Computed values

| Formula | Space group | Case | Method | Remark | Result |
|---|---|---|---|---|---|
| AlGe2Sb | I-42d, No. 122 | +1.6% biaxial strain in the (001) plane | MS1 | - | cell volume per atom 27.1 Å^3/atom |
| Hg2GeSiAs4 | I-4, No. 82 | -1% uniaxial strain along [001] | SOGGA | - | computed band gap 0.00 eV |
| CdZnS2 | P-4m2 | +1.6% uniaxial strain along [001], other dimensions held | PBEsol | - | frequency of the lowest Γ-point optical mode (negative values denote imaginary frequencies) 68.65 cm^-1 |
| Ti8Mo2NiPt | I4/mmm | +1.5% biaxial strain in the (100) plane | r2SCAN | - | cell volume per atom 15.9 Å^3/atom |
| Y2Co2Te | P-6m2 | - | r2SCAN | doubtful | frequency of the lowest Γ-point optical mode (negative values denote imaginary frequencies) 89.99 cm^-1 |
| Ir2CuZn | P4mm, No. 99 | - | r2SCAN | without LO-TO splitting | highest-frequency Γ mode without LO–TO splitting 224 cm^-1 |
| In3Al3Sb2As4 | P3m1, No. 156 | - | MACE-MPA-0 (machine-learned potential) | - | cell volume per atom 28.6 Å^3/atom |
| zinc-blende MgTe | - | -1% uniaxial strain along [110] | PET-OMAD-S (machine-learned potential) | - | ΔE vs. the undeformed cell 0.282 meV per atom; uniaxial tensile stress (negative in compression) -0.266 GPa |